DFT results

Sc3V2C4 in R-3m by r2SCAN -> elastic shear modulus 80 GPa, elastic modulus (E) 202 GPa